DFT results

- alpha-quartz silicon(IV) oxide, Si vacancy paired with F at the O position (VSi–FO), charge 0, spin 1/2, about C1 symmetry, nucleus: F with 1 Si at 1.58 Å, part of the defect, 3.15 Å from the atom with the most spin: r²SCAN on HSE06 geometries (remark: in a test radical the isotropic part was over 25% off the all-electron value) isotropic ¹⁹F hyperfine coupling a -2.39 MHz, axial ¹⁹F hyperfine coupling b (A∥ = a + 2b) 1.60 MHz